Simulation summary

La2O3(0001) (hexagonal, hydroxylated, 10.0 OH/nm²), surface O atom (bonded to 3 La, and to Al of the adsorbate; 0.3 Å below the adsorbate-free surface's top heavy atom) beside the adsorbed product of the step O-H* + AlCl3 → O-AlCl2* + HCl, coverage 0.83 per nm²; r²SCAN on r²SCAN+rVV10 geometries (remark: one of several forms of this termination; the surface is metastable, as it has a lower form; the product may have lower forms; a little less sure, as it converged slowly); Bader atomic charge q(O) in the core-hole final state, hole charge counted: -0.88 e
monoclinic ZrO2, O–Nb defect pair (O_i–Nb_Zr), charge -1; r2SCAN; mean Bader charge on 2 O atoms at 4.1 Å from the defect centre: -1.35 e; QTAIM charge of a single O atom 4.9 Å away from the defect centre: -1.36 e; QTAIM charge of a single O atom 5.0 Å away from the defect centre: -1.36 e
α-Al2O3, Zr–Y defect pair (Zr_Al–Y_Al), charge +1; r2SCAN; mean Bader charge on 3 O atoms at 1.6 Å from the defect centre: -1.54 e; mean Bader charge on 3 O atoms at 2.8 Å from the defect centre: -1.60 e; mean Bader charge on 2 Al atoms at 2.9 Å from the defect centre: 2.51 e; mean Bader charge on 3 O atoms at 3.0 Å from the defect centre: -1.55 e; mean Bader charge on 3 Al atoms at 3.0 Å from the defect centre: 2.51 e; mean Bader charge on 3 O atoms at 4.4 Å from the defect centre: -1.67 e
hydroxylated rutile SnO2(110), with 4.7 terminal OH and 4.7 bridging OH per nm², surface O atom (bonded to H and Sn, and to Ga of the adsorbate; 0.1 Å above the adsorbate-free surface's top heavy atom; one of 2 alike) beside the adsorbed product of the step O-H* + O-GaEt2* → (O)2GaEt* + C2H6 (earlier: GaEt3 binds at O-H and loses Et as C2H6), coverage 0.78 per nm²; r²SCAN on r²SCAN+rVV10 geometries (remark: the product may have lower forms); Bader charge on O in the ground state: -1.26 e; Bader atomic charge q(O) in the core-hole final state, hole charge counted: -0.98 e; max–min spread in initial-state O 1s chemical shifts among like atoms: 0.15 eV
amorphous SiO2 surface at a coverage of 4.1 OH per nm², surface O atom (bonded to Si, and to W of the adsorbate; 0.5 Å below the adsorbate-free surface's top heavy atom; one of 2 alike) beside the adsorbed product of the step O-H* + O-WCl5* → (O)2WCl4* + HCl (earlier: WCl6 binds at O-H and loses Cl as HCl), coverage 0.69 per nm²; r²SCAN on r²SCAN+rVV10 geometries (remark: one small patch, and a learned potential made the glass; the surface is metastable, as it has a lower form; the product may have lower forms); Bader charge on O in the ground state: -1.29 e; Bader atomic charge q(O) in the core-hole final state, hole charge counted: -0.81 e; max–min spread in initial-state O 1s chemical shifts among like atoms: 0.12 eV
hydroxylated (-111) facet of m-HfO2 bearing 2.3 terminal and 2.3 bridging OH groups plus 2.3 adsorbed H2O per nm², surface O atom (bonded to Hf, and to Ta of the adsorbate; accepting an H bond from O; 0.3 Å below the adsorbate-free surface's top heavy atom) beside the adsorbed product of the step O-H* + Ta(NMe2)5 → O-Ta(NMe2)4* + HNMe2, coverage 0.76 per nm²; r²SCAN on r²SCAN+rVV10 geometries (remark: the product may have lower forms); Bader charge on O in the ground state: -1.21 e; Bader atomic charge q(O) in the core-hole final state, hole charge counted: -0.76 e
C-type Y2O3, Hf–Ca defect pair (Hf_Y–Ca_Y), charge 0, on the Y site with 6 O at 2.25 to 2.33 Å and the Y site with 6 O at 2.28 Å; r2SCAN; mean Bader charge on 2 O atoms at 1.4 Å from the defect centre: -1.42 e; QTAIM charge of a single O atom 2.8 Å away from the defect centre: -1.46 e; mean Bader charge on 2 O atoms at 2.9 Å from the defect centre: -1.44 e; QTAIM charge of a single Y atom 3.0 Å away from the defect centre: 2.20 e; QTAIM charge of a single O atom 3.1 Å away from the defect centre: -1.46 e; QTAIM charge of a single O atom 3.2 Å away from the defect centre: -1.44 e
ordered Hf0.5Zr0.5O2 (Pc), vacancy–La defect pair (V_O–La_Zr), polar orthorhombic phase, Hf and Zr in alternate (001) planes, charge -3, on the O site with 2 Zr at 2.04 to 2.16 Å and 1 Hf at 2.13 Å, atom: O with 2 Hf at 2.09 to 2.21 Å, 1 Zr at 2.16 Å and 1 La at 2.53 Å, 2.5 Å from the defect; r2SCAN (remark: the vacancy's electrons may be shared out unevenly); ground-state Bader charge of O: -1.35 e; Bader charge difference Δq of O (defective minus pristine crystal): -0.01 e
adsorbate-free β-Ga2O3(010), surface O atom (bonded to 4 Ga; 1.6 Å below the adsorbate-free surface's top heavy atom) beside reacted AlMe3 (split into C2H6Al (on Ga and O) and CH3 (on Ga)), coverage 0.73 per nm²; r²SCAN on r²SCAN+rVV10 geometries (remark: the surface is metastable, as it has a lower form; other products may be lower); Bader charge on O in the ground state: -1.30 e; Bader atomic charge q(O) in the core-hole final state, hole charge counted: -0.81 e
cubic Sc2O3 (Ia-3), N on O's site next to a vacancy of Sc, charge +2, on the Sc site with 6 O at 2.08 to 2.16 Å, atom: O with 1 N at 1.27 Å and 3 Sc at 2.33 to 2.53 Å, 1.3 Å from the defect; r2SCAN; ground-state Bader charge of O: -0.75 e; Bader charge difference Δq of O (defective minus pristine crystal): 0.63 e
amorphous Al2O3 between W(110) electrodes with 6.2 more O per nm², O atom (bonded to 3 Al at 1.78 to 1.92 Å; 2.5 Å from the defect's centre; 3.7 Å into the amorphous Al2O3 from the electrode's outer plane) at an O vacancy (1.4 Å outside the electrode's outer plane) in a stack; r2SCAN (remark: one small model of the interface; the stack has a lower, rebuilt form); Bader charge on O in the ground state: -1.73 e; occupancy gain of the atom carrying the core hole (states within about ±1 eV of E_F): 0.00
hexagonal GeO2, H–Hf defect pair (H_i–Hf_Ge), charge +1, atom: O with 1 H at 1.02 Å, 1 Ge at 1.83 Å and 1 Hf at 2.08 Å, 1.0 Å from the defect; r2SCAN; ground-state Bader charge of O: -1.34 e; Bader charge difference Δq of O (defective minus pristine crystal): -0.08 e